Simulation summary

According to RPA@r2SCAN, AgYS2 [P-3m1] has an energy of formation of -1.59 eV per atom.